## the reactant complex of the gas-phase oxidative addition PtCl2(CO) + HF → PtHCl2F(CO), singlet
ωB97X-D3(BJ) results
F–H separation for the bond that undergoes scission in the reaction: 0.97 Å
F-H Mayer bond order (bond broken by the reaction): 0.83
d(Pt–F) for the bond formed by the reaction: 2.17 Å
Pt–F Mayer BO (bond made in the reaction): 0.26
d(Pt–H) for the bond formed by the reaction: 2.39 Å
Pt–H Mayer BO (bond made in the reaction): 0.00

## reactant complex of the gas-phase oxidative addition TaHCp2 + HF → TaH2Cp2F, triplet
ωB97X-D3(BJ) results
F–H separation for the bond that undergoes scission in the reaction: 0.96 Å
F-H Mayer bond order (bond broken by the reaction): 0.84
d(Ta–F) for the bond formed by the reaction: 3.48 Å
Ta–F Mayer BO (bond made in the reaction): 0.07
d(Ta–H) for the bond formed by the reaction: 2.65 Å
Ta–H Mayer BO (bond made in the reaction): 0.08